First-principles data

[r²SCAN] manganese(IV) oxide (#102), P = 4 GPa: theoretical band gap = 1.18 eV [experiment: MnO2 (β) at ambient pressure: band gap = 0.26 eV (thermal gap from intrinsic conduction, intrinsic conductivity vs temperature)]
[PBE+D3(BJ)] Li4PCl (R-3m) (remark: doubtful): mean electronic relative permittivity = 4.596, long-wavelength refractive index (mean over directions) = 2.144
[PBE0@PBE] WSSe, 2D sheet, under an in-plane biaxial strain of +0.8%: theoretical smallest direct gap = 2.879 eV
[PBE] C5Si3 (P3m1), at 2 GPa: volume = 9.1 Å³/atom